First-principles data

Crystal  Space group  System  Theory  Remark  Result
Li3TlTiS4  #215  magnesium dopant on a lithium site (Mg_Li), in the growth that favours it most  r2SCAN+rVV10 with HSE06 band edges  further charges may be stable  defect formation energy at the valence band maximum (q = -1) 4.65 eV
Sr7GeN6  #60  sulfur dopant on a nitrogen site (S_N), site 8d at 0.17 0.09 1.0, in equilibrium with the phases into which the crystal would decompose  r2SCAN with HSE06 band edges  further charges may be stable  defect formation energy at the valence band maximum (q = +1) -0.56 eV
pyrite-type SnO2  Pa-3  Nb on Sn's site, in the growth that favours it most  r2SCAN with HSE06 band edges  further charges may be stable  defect formation energy at the valence band maximum (q = +1) -2.38 eV; defect formation energy at the valence band maximum (q = 0) 0.18 eV
Tl2HfSe3  P21/m  Gd on Hf's site, in the growth that favours it most  r2SCAN+rVV10 with HSE06 band edges  -  defect formation energy at the valence band maximum (q = 0) 0.11 eV; defect formation energy at the valence band maximum (q = -1) 0.12 eV
3C-silicon carbide  -  manganese dopant on a silicon site (Mn_Si), in the growth that favours it most  r2SCAN with HSE06 band edges  -  defect formation energy at the valence band maximum (q = +1) 1.11 eV
BeAl2SiN4  #121  manganese dopant on an aluminum site (Mn_Al), in the growth that favours it most  r2SCAN with HSE06 band edges  -  defect formation energy at the valence band maximum (q = +1) -0.70 eV
chalcopyrite silver aluminum sulfide  -  aluminum interstitial (Al_i), in the growth that favours it most  r2SCAN with HSE06 band edges  -  defect formation energy at the valence band maximum (q = +3) -1.05 eV
PdTiO4  I41md  interstitial Ti, in equilibrium with the phases into which the crystal would decompose  r2SCAN with HSE06 band edges  further charges may be stable  defect formation energy at the valence band maximum (q = +4) -2.70 eV; defect formation energy at the valence band maximum (q = +3) -1.16 eV; defect formation energy at the valence band maximum (q = +2) 0.19 eV
orthorhombic perovskite barium titanate  -  oxygen interstitial (O_i), in the growth that favours it most  r2SCAN with HSE06 band edges  By its imaginary polar vibration the perfect crystal would distort at 0 K, and these numbers are for the undistorted form  defect formation energy at the valence band maximum (q = +1) 1.99 eV; defect formation energy at the valence band maximum (q = 0) 2.83 eV; defect formation energy at the valence band maximum (q = -1) 6.23 eV; defect formation energy at the valence band maximum (q = -2) 8.16 eV
Sr4As2O  #139  gadolinium dopant on a strontium site (Gd_Sr), site 4c at 0 0.5 0, in the growth that favours it most  r2SCAN+rVV10 with HSE06 band edges  further charges may be stable  defect formation energy at the valence band maximum (q = +1) -1.43 eV; defect formation energy at the valence band maximum (q = 0) 0.40 eV
cotunnite hafnium oxide  #62  aluminum dopant on a hafnium site (Al_Hf), in the growth that favours it most  r2SCAN with HSE06 band edges  -  defect formation energy at the valence band maximum (q = -1) 4.03 eV
K6Si2O7  #14  chlorine dopant on an oxygen site (Cl_O), site 4e at 0.43 0.66 0.63, in the growth that favours it most  r2SCAN with HSE06 band edges  -  defect formation energy at the valence band maximum (q = +1) -1.36 eV